First-principles data

Pr2CuSn4 in Pnma by r2SCAN, from the optical spectrum -> Drude plasma frequency 3.33 eV